When SbRh3 [Pm-3m] is calculated with HISS, the DOS within ~0.4 eV of EF is 0.243 states/eV per atom.

When NbFeCo4 [F-43m] is calculated with PBEsol, the net magnetic moment μ is 1.07 Bohr magnetons per atom.

We ran MACE-MPA-0 (machine-learned potential) on PdPtSi [P4/nmm] and found that its E_form is -0.63 eV per atom.

When Ni2Sn2Al [P-3m1] is calculated with PET-OMat-S (machine-learned potential), the Voigt–Reuss–Hill shear modulus is 26.27 GPa, the E_Hill is 71.50 GPa, the elastic stiffness coefficient c11 is 147.8 GPa, the elastic stiffness coefficient c12 is 73.46 GPa, the elastic stiffness coefficient c13 is 67.71 GPa and the elastic stiffness coefficient c33 is 89.32 GPa.